When Sn4SSe2Te [Cmmm] is calculated with DFT-LDA, the lowest optical phonon at the zone centre (negative if imaginary) is -25.90 cm⁻¹.
We ran optB88-vdW on Mo2IrRh [P4/mmm] (+2.4% biaxial strain in the (001) plane) and found that its volume is 15 Å³ per atom.
When TiAu4 [#87] is calculated with PBEsol+SOC, the calculated band gap is 0.0 eV.
When HfTi2InC [P4/mmm] is calculated with DFT (PBEsol), the density of states within about 0.2 eV of the Fermi level is 0.719 states/eV per atom, the shear modulus (Hill average) is 93.44 GPa, the Young's modulus (Hill average) is 234.0 GPa, the elastic constant C11 is 300.5 GPa, the elastic constant C12 is 90.56 GPa and the elastic constant C13 is 75.52 GPa.